Computed values

| Compound | Space group | Functional | Single-crystal elastic constant C33 [GPa] | Single-crystal elastic constant C44 [GPa] |
|---|---|---|---|---|
| MgTiB4 | P6/mmm | DFT (LDA) | 364.9 | 88.97 |